Computed values

| crystal | symmetry | theory | DOS near EF (about ±0.4 eV) [states/eV per atom] |
|---|---|---|---|
| Sc₅SiSeS₄ | C2/m, no. 12 | vdW-DF2 | 0.240 |